Calculated properties

formula; space group; theory; mean atomic volume [Å³/atom]
ScGa2Al2N5; R3m; HSE06; 12